low-density amorphous InGaZnO4 (4.75 g/cm³), O atom (bonded to 1 In, 1 Ga and 2 Zn at 1.89 to 2.25 Å), pristine, quenched model 8 by HSE06 on r²SCAN geometries (remark: such values missed their lab check; a learned potential made the glass) → electric quadrupole coupling constant C_Q of the O-17 nucleus 3.49 MHz
amorphous In-Ga-Zn oxide (In:Ga:Zn = 4:2:3), O atom (of a hydroxyl; neighbours In at 2.11 Å (which has 6 O), Zn at 2.17 Å (5 O), In at 2.27 Å (6 O); H at 1.003 Å; 1.0 Å from the defect) at interstitial H (charge -1; as a hydroxyl; nearest metals In at 2.6 Å, In at 2.8 Å, Zn at 2.8 Å, In at 2.9 Å and Zn at 3.0 Å) by DFT-r2SCAN (remark: such values missed their lab check; a learned potential made the glass; it may ionize in a larger cell; metals trap two of the electrons, and in HSE06 such forms are almost never as stable as charge +1) → electric quadrupole coupling constant C_Q of the O-17 nucleus -4.50 MHz, quadrupolar asymmetry parameter ηQ 0.39
amorphous oxide of In and Ga in the atomic ratio 3:1, O atom (bonded to 3 In and 1 Ga at 2.09 to 2.13 Å), pristine, quenched model 1 by LAK on r²SCAN geometries (remark: such values missed their lab check; a learned potential made the glass) → electric quadrupole coupling constant C_Q of the O-17 nucleus 1.61 MHz
amorphous In-Ga-Zn-O (In:Ga:Zn = 1:4:1), O atom (bonded to 3 Ga; 3.57 Å from the defect) at interstitial H (charge +1; as a hydroxyl; nearest metals In at 2.4 Å, Ga at 2.5 Å, Ga at 2.6 Å, Ga at 2.8 Å and Ga at 3.0 Å) by DFT-r2SCAN (remark: such values missed their lab check; a learned potential made the glass) → electric quadrupole coupling constant C_Q of the O-17 nucleus 3.89 MHz, quadrupolar asymmetry parameter ηQ 0.74
amorphous oxide of In and Ga in the atomic ratio 1:5, O atom (bonded to 1 In and 2 Ga at 1.92 to 2.09 Å), pristine, quenched model 1 by HSE06 on r²SCAN geometries (remark: such values missed their lab check; a learned potential made the glass) → electric quadrupole coupling constant C_Q of the O-17 nucleus 5.32 MHz
amorphous In-Ga-Zn oxide (In:Ga:Zn = 2:1:2), O atom (bonded to 1 In and 3 Zn; 1.97 Å from the defect) at interstitial H (charge -1; as a hydroxyl; nearest metals Ga at 2.3 Å, In at 2.4 Å, Zn at 2.7 Å, In at 2.7 Å and Zn at 2.8 Å) by DFT-r2SCAN (remark: such values missed their lab check; a learned potential made the glass; it may ionize in a larger cell; metals trap two of the electrons, and in HSE06 such forms are almost never as stable as charge +1) → electric quadrupole coupling constant C_Q of the O-17 nucleus 2.82 MHz, quadrupolar asymmetry parameter ηQ 0.35
amorphous In-Ga-Zn-O (In:Ga:Zn = 1:1:2), O atom (bonded to 1 Ga and 2 Zn at 1.82 to 1.93 Å), pristine, quenched model 2 by HSE06 on r²SCAN geometries (remark: such values missed their lab check; a learned potential made the glass) → electric quadrupole coupling constant C_Q of the O-17 nucleus 3.78 MHz
amorphous In-Ga-Zn-O (In:Ga:Zn = 2:1:1), O atom (bonded to 3 In and 1 Zn; 3.15 Å from the defect) at an O vacancy (charge +2; the missing O was bonded to 1 In and 2 Ga; nearest metals In at 2.1 Å, Ga at 2.6 Å, Ga at 2.7 Å, Zn at 3.2 Å and In at 3.3 Å) by LAK on r²SCAN geometries (remark: such values missed their lab check; a learned potential made the glass; the sign means little, as η is near 1) → electric quadrupole coupling constant C_Q of the O-17 nucleus -2.82 MHz
amorphous In-Ga-Zn-O (In:Ga:Zn = 2:2:1), O atom (bonded to 3 In; 3.75 Å from the defect) at interstitial H (charge -1; as a hydroxyl; nearest metals Zn at 2.6 Å, In at 2.7 Å, In at 2.8 Å, In at 3.0 Å and Ga at 3.2 Å) by LAK on r²SCAN geometries (remark: such values missed their lab check; a learned potential made the glass; metals trap two of the electrons, and in HSE06 such forms are almost never as stable as charge +1; includes a lasting rearrangement of the glass) → electric quadrupole coupling constant C_Q of the O-17 nucleus 4.89 MHz